r²SCAN run on Ti5Pt3O (space group P63/mcm) finished: computed bandgap = 0.00 eV